Q: What does DFT (r2SCAN) give for CsNa2TcO4 [I-42m]?
A: The effective hole mass parallel to the ab plane is 5.7 m_0 and the hole mass parallel to the c-axis is 4.6 m_0.